Computed values

ensemble Monte Carlo (on r2SCAN's valleys corrected by HSE06) gives sulvanite Cu3NbS4 in P-43m, cubic a maximum drift velocity of electrons of 0.47 10⁷ cm/s, a field at which electrons reach 90% of their maximum velocity of 100 kV/cm, an electron mobility along the field by Monte Carlo of 98 cm²/(V s), a mean energy of electrons at 100 kV/cm of 0.078 eV, a mean velocity of electrons over their first 50 nm at 100 kV/cm of 0.409 10⁷ cm/s and a drift velocity of electrons at 100 kV/cm of 0.42 10⁷ cm/s.

ensemble Monte Carlo (on r2SCAN's valleys corrected by HSE06, with an input set by hand) gives Cu2CdSiTeSe3 in Cm (bands: hse06, direction: fastest, kelvin: 300, field: 100, length: 50, height: 0.09) (remark: with an input chosen by hand) a maximum drift velocity of electrons of 1.16 10⁷ cm/s, a field at which electrons reach 90% of their maximum velocity of 15 kV/cm, a fall of the electrons' velocity between the field of its maximum and twice that field of 18 %, a drift velocity of electrons at 100 kV/cm of 0.72 10⁷ cm/s, a mean energy of electrons at 100 kV/cm of 0.591 eV and a mean velocity of electrons over their first 50 nm at 100 kV/cm of 2.66 10⁷ cm/s.

ensemble Monte Carlo (on r2SCAN's valleys corrected by HSE06) gives LaYTe3 in Cmcm (remark: still rising where the simulation ends) a maximum drift velocity of electrons of 0.797 10⁷ cm/s.

ensemble Monte Carlo (on r2SCAN's valleys corrected by HSE06) gives the lithium thorium nitride Li2ThN2 in P-3m1, trigonal a maximum drift velocity of electrons of 0.797 10⁷ cm/s, a field at which electrons reach 90% of their maximum velocity of 490 kV/cm, an electron mobility along the field by Monte Carlo of 46 cm²/(V s), a mean energy of electrons at 100 kV/cm of 0.048 eV, a mean velocity of electrons over their first 50 nm at 100 kV/cm of 0.34 10⁷ cm/s and a drift velocity of electrons at 100 kV/cm of 0.35 10⁷ cm/s.

ensemble Monte Carlo (on r2SCAN's valleys corrected by HSE06, with an input set by hand) gives the cadmium zinc sulfide CdZn3S4 in P-43m, cubic (bands: hse06, direction: fastest, kelvin: 300, field: 100, length: 50, deformation: 1.6) (remark: with an input chosen by hand) a maximum drift velocity of electrons of 1.82 10⁷ cm/s, a field at which electrons reach 90% of their maximum velocity of 56 kV/cm, a field at the electrons' peak velocity of 74 kV/cm, a fall of the electrons' velocity between the field of its maximum and twice that field of 33 %, a drift velocity of electrons at 100 kV/cm of 1.62 10⁷ cm/s and a mean energy of electrons at 100 kV/cm of 0.721 eV.

ensemble Monte Carlo (on r2SCAN's valleys corrected by HSE06) gives Zn2SiS4 in I-4 (bands: hse06, direction: fastest, kelvin: 300, field: 100, length: 50) a maximum drift velocity of electrons of 1.26 10⁷ cm/s, a field at which electrons reach 90% of their maximum velocity of 88 kV/cm, a fall of the electrons' velocity between the field of its maximum and twice that field of 15 %, a drift velocity of electrons at 100 kV/cm of 1.19 10⁷ cm/s, a mean energy of electrons at 100 kV/cm of 0.134 eV and a mean velocity of electrons over their first 50 nm at 100 kV/cm of 1.18 10⁷ cm/s.

ensemble Monte Carlo (on r2SCAN's valleys corrected by HSE06, with an input set by hand) predicts that As4Se8Si in F-43m, cubic (bands: hse06, direction: fastest, kelvin: 300, field: 100, length: 50, mass: 0.5) (remark: with an input chosen by hand, with imaginary phonons left out) has a maximum drift velocity of electrons of 0.41 10⁷ cm/s, a field at which electrons reach 90% of their maximum velocity of 130 kV/cm, a fall of the electrons' velocity between the field of its maximum and twice that field of 11 %, a drift velocity of electrons at 100 kV/cm of 0.33 10⁷ cm/s, a mean energy of electrons at 100 kV/cm of 0.065 eV and a mean velocity of electrons over their first 50 nm at 100 kV/cm of 0.324 10⁷ cm/s.

ensemble Monte Carlo (on r2SCAN's valleys corrected by HSE06) predicts that the gold gallium telluride AuGaTe2 in Ibam, orthorhombic (bands: hse06, direction: fastest, kelvin: 300, field: 100, length: 50) has a maximum drift velocity of electrons of 0.85 10⁷ cm/s, a field at which electrons reach 90% of their maximum velocity of 8.9 kV/cm, a field at the electrons' peak velocity of 13 kV/cm, a fall of the electrons' velocity between the field of its maximum and twice that field of 21 %, a mean velocity of electrons over their first 50 nm at 100 kV/cm of 2.09 10⁷ cm/s and an electron mobility along the field by Monte Carlo of 1200 cm²/(V s).